Zr2Sc2KC3Cl2 (R-3m, #166) by r²SCAN+rVV10 -> net magnetization 0.00 μ_B/atom
Al7Ga8Ge2SiAs14 (Fmm2, #42), (100) surface plane by r2SCAN -> r2SCAN E_ads(NH3, molecular) -1.58 eV
Ti3Ag4S8 (P3m1, #156) by r²SCAN+rVV10 -> net magnetization 0.00 μ_B/atom
Y2Te2S (R-3m) by r2SCAN -> rigidity modulus 14 GPa, modulus of elasticity 35 GPa
Sc3LiO4 (I4/mmm, #139) by r2SCAN -> rigidity modulus 121 GPa, modulus of elasticity 295 GPa
Pt3Ta (Pmmn, #59), (021) surface plane by r2SCAN -> electron work function 4.97 eV
In2Se (indium(I) selenide) (P-3m1, #164) by HSE06 -> calculated E_gap 0.00 eV
Al6HgBeIr7Rh (P4/nmm, #129) by r2SCAN -> atomic volume 13.6 Å^3/atom
Ta4CuY2CsO14 (P2_1/c, #14), (100) surface plane by r2SCAN -> ionization energy (IE) calculated with a semilocal XC functional 2.11 eV, electron affinity at the semilocal level 0.54 eV
Y4SiTe3 (P2/c), (121) surface by r2SCAN (remark: on (121), with the saddle 0.05 eV below the gas) -> energy barrier for dissociating gaseous NH3 on the surface (r²SCAN) 0.00 eV
Zr8C3Se6 (P21/m) by r2SCAN -> compression modulus 120 GPa
Mg15CaGe16AsN31 (P1, #1), neutral Ge vacancy defect (VGe), germanium-rich environment by r2SCAN -> formation energy -0.31 eV
AsS7 (P1, #1) by G₀W₀@r²SCAN (with r²SCAN's spin-orbit coupling added) -> calculated lowest direct G₀W₀ quasiparticle gap including SOC 3.75 eV, calculated difference between the direct and fundamental band gaps (G0W0+SOC) 0.18 eV
GaPb5KO12 (C2/m, #12) by r²SCAN+rVV10 -> ρ_calc 7.71 g/cc, E_compound − E_competing phases 38 meV per atom, cohesive energy per atom 4.05 eV per atom
Co5Zr3Si (P-3m1, #164) by r2SCAN -> maximum on-site magnetic moment 1.62 μ_B, magnetization 0.00 T, abs(P(EF)) 0.00 %, min(E_non-FM) − EFM -5 meV per magnetic atom
Sn6GaCd6Ag14GdTe14Se14 (P1, #1) by HSE06 -> calculated E_gap 0.61 eV
Sc2HfO5 (C2/c), (10-1) surface by r2SCAN -> VBM depth below vacuum 6.91 eV
MnMgN2 (I-42d, #122), (110) surface plane by r2SCAN -> electron work function 4.29 eV
wurtzite magnesium selenide (P6_3mc, #186) by r2SCAN -> ρ_calc 3.26 g/cc, E_compound − E_competing phases -728 meV per atom, cohesive energy per atom 3.59 eV per atom; vs expt.: MgSe (phase not stated): density = 4.21 g/cm³, cohesive energy = 3.43 eV per atom (heats of formation)
Hf3Ni3Sb4 (I-43d) by HSE06 -> calculated Eg^dir 0.99 eV, calculated band gap in the presence of spin-orbit coupling 0.71 eV
LiAl3As2Se2 (P-4m2) by r²SCAN+rVV10 -> atomic volume 22.7 Å^3/atom
Bi2WO6 (bismuth tungstate) (P2_12_12_1, #19), (012) surface plane by r2SCAN -> surface formation energy 0.44 J/m²
AgNdCl4 (P3, #143) by r²SCAN+rVV10 -> compression modulus 56 GPa
HfNiLa2O6 (P2_1/c, #14), (100) surface plane by r²SCAN+U -> surface formation energy 1.37 J/m²